Calculated properties

| crystal | symmetry | case | method | remark | electron affinity [eV] |
|---|---|---|---|---|---|
| Na2TiO3 | C2/c | (001) surface, 5.0 Å film | DFT-r2SCAN | - | 0.84 |
| IrSF | P3m1 | 2D form, 2 layers | r2SCAN+D3(BJ) | doubtful | 3.84 |